Calculated properties

compound, symmetry, method, theoretical density [g/cm³], energy relative to competing phases [meV/atom], energy of cohesion [eV atom⁻¹]
CsCuTiSeS2, Pnma, r2SCAN+rVV10, 4.57, 8, 4.39